Calculated properties

the gas-phase ion-pair formation e⁻ + Ir(Me-amd) → Ir⁻ + Me-amd⁺ (rearranged) + e⁻, Me-amd: N,N'-dimethylacetamidinato by CCSD(T)//ωB97X-D3(BJ) (remark: not checked against measurements) => thermochemical threshold energy at 0 K 9.76 eV
formation of rearranged ScCl(NiPr2)⁻ and neutral Cl by DEA to ScCl2(NiPr2) in the gas phase by B2GP-PLYP-D3(BJ)//ωB97X-D3(BJ) (remark: not checked against measurements) => thermochemical threshold energy at 0 K 4.67 eV
isopropyl-cation-forming dissociative ionization of gas-phase Nb(iPr)F4, e⁻ + Nb(iPr)F4 → NbF4 + [CH(CH3)2]⁺ + 2 e⁻ by B2GP-PLYP-D3(BJ)//ωB97X-D3(BJ) (remark: not checked against measurements) => thermochemical threshold energy at 0 K 9.51 eV
gas-phase dissociative electron attachment e⁻ + MoCp(OMe) → Mo(OMe) + Cp⁻ by CCSD(T)//ωB97X-D3(BJ) (remark: not checked against measurements) => thermochemical threshold energy at 0 K 2.57 eV
SnF4⁻ formation through loss of neutral C2H4 in DEA to gaseous SnF4(C2H4) by CCSD(T)//ωB97X-D3(BJ) (remark: not checked against measurements) => thermochemical threshold energy at 0 K -2.03 eV
gas-phase ion-pair formation e⁻ + PMe2(SiMe3) → PMe2⁻ + SiMe3⁺ + e⁻ by B2GP-PLYP-D3(BJ)//ωB97X-D3(BJ) (remark: not checked against measurements) => thermochemical threshold energy at 0 K 8.69 eV
gas-phase ion-pair formation e⁻ + CoCp(CO)(NCMe) → CoCp(CO)⁻ + MeCN⁺ + e⁻, NCMe: acetonitrile by ωB97M-V//ωB97X-D3(BJ) (remark: not checked against measurements; the double hybrid and the other functionals disagree; a ground state's spin is unsure; spin-contaminated) => thermochemical threshold energy at 0 K 11.40 eV
gas-phase dissociative ionization e⁻ + MnCp(C2H4)(CO)2 → MnCp(CO)2⁺ + C2H4 + 2 e⁻ by B2GP-PLYP-D3(BJ)//ωB97X-D3(BJ) (remark: not checked against measurements; the double hybrid and the other functionals disagree; a ground state's spin is unsure) => thermochemical threshold energy at 0 K 9.30 eV
gas-phase dissociative ionization e⁻ + Hf(OMe)4(OMe2) → Hf(OMe)3(OMe2)⁺ + OCH3 + 2 e⁻ by PBE0-D3(BJ)//ωB97X-D3(BJ) (remark: not checked against measurements) => thermochemical threshold energy at 0 K 8.97 eV
ZnCl + rearranged OAc⁺ + 2e⁻ channel in the electron ionization of gas-phase ZnCl(OAc) by CCSD(T)//ωB97X-D3(BJ) (remark: not checked against measurements) => thermochemical threshold energy at 0 K 12.30 eV
gas-phase ion-pair formation e⁻ + SiF2(NMe2) → SiF2⁻ + NMe2⁺ (rearranged) + e⁻ by B2GP-PLYP-D3(BJ)//ωB97X-D3(BJ) (remark: not checked against measurements) => thermochemical threshold energy at 0 K 7.57 eV
gas-phase dissociative ionization e⁻ + MnCp(CO)(NH3) → MnCp(CO)⁺ + NH3 + 2 e⁻ by PBE0-D3(BJ)//ωB97X-D3(BJ) (remark: not checked against measurements; a ground state's spin is unsure) => thermochemical threshold energy at 0 K 6.64 eV
the gas-phase dissociative electron attachment e⁻ + LaEt2(OH) → LaEt(OH) + C2H5⁻ by ωB97M-V//ωB97X-D3(BJ) (remark: not checked against measurements) => thermochemical threshold energy at 0 K 2.87 eV
the gas-phase dissociative ionization e⁻ + BH(tBu)2 → B(tBu)2 + H⁺ + 2 e⁻ by CCSD(T)//ωB97X-D3(BJ) (remark: not checked against measurements) => thermochemical threshold energy at 0 K 17.98 eV
electron-induced gas-phase heterolytic cleavage of SnCl3(O2CH) to SnCl3⁻ and O2CH⁺ with rearrangement of the cation by CCSD(T)//ωB97X-D3(BJ) (remark: not checked against measurements) => thermochemical threshold energy at 0 K 7.13 eV
gas-phase dissociative ionization e⁻ + PdH(hfac) → PdH⁺ + hfac + 2 e⁻, hfac: hexafluoroacetylacetonato by PBE0-D3(BJ)//ωB97X-D3(BJ) (remark: not checked against measurements) => thermochemical threshold energy at 0 K 11.50 eV
gas-phase dissociative ionization NbF5(py) + e⁻ → NbF4(py) + F⁺ + 2 e⁻, py: pyridine by B2GP-PLYP-D3(BJ)//ωB97X-D3(BJ) (remark: not checked against measurements) => thermochemical threshold energy at 0 K 22.82 eV
the gas-phase ion-pair formation e⁻ + TiCl3(O2CH) → TiCl2(O2CH)⁺ + Cl⁻ + e⁻ by CCSD(T)//ωB97X-D3(BJ) (remark: not checked against measurements; some of this molecule's thresholds have a large triples correction) => thermochemical threshold energy at 0 K 8.04 eV
gas-phase ion-pair formation e⁻ + BH2(NMe2) → BH2⁻ + NMe2⁺ (rearranged) + e⁻ by ωB97M-V//ωB97X-D3(BJ) (remark: not checked against measurements; a ground state's spin is unsure) => thermochemical threshold energy at 0 K 11.18 eV
the gas-phase ion-pair formation e⁻ + PdH(hfac) → PdH⁺ + hfac⁻ + e⁻, hfac: hexafluoroacetylacetonato by PBE0-D3(BJ)//ωB97X-D3(BJ) (remark: not checked against measurements) => thermochemical threshold energy at 0 K 7.51 eV
gas-phase dissociative electron attachment e⁻ + SiMe3(hfac) → SiMe3⁻ + hfac, hfac: hexafluoroacetylacetonato by r2SCAN-D4//ωB97X-D3(BJ) (remark: not checked against measurements) => thermochemical threshold energy at 0 K 3.67 eV
gas-phase dissociative electron attachment e⁻ + MnCp(CO)2(N2) → MnCp(CO)(N2)⁻ + CO by PBE0-D3(BJ)//ωB97X-D3(BJ) (remark: not checked against measurements; the double hybrid and the other functionals disagree) => thermochemical threshold energy at 0 K 0.83 eV
gas-phase dissociative ionization e⁻ + Hf(OMe)4(py) → Hf(OMe)4⁺ + pyridine + 2 e⁻, py: pyridine by r2SCAN-D4//ωB97X-D3(BJ) (remark: not checked against measurements) => thermochemical threshold energy at 0 K 9.42 eV
gas-phase dissociative ionization e⁻ + MeSH → SMe⁺ (rearranged) + H + 2 e⁻, parent molecule: methanethiol by ωB97M-V//ωB97X-D3(BJ) (remark: not checked against measurements) => thermochemical threshold energy at 0 K 11.52 eV